First-principles data

Nd$_{3}$Cu$_{3}$Bi$_{4}$(211) surface (I$\bar{4}$3d)
functional: r2SCAN
remark: may be polar
surface formation energy: 0.94 J/m2

VO2 (C2), (60-1) surface
functional: r2SCAN
surface formation energy: 0.89 J/m2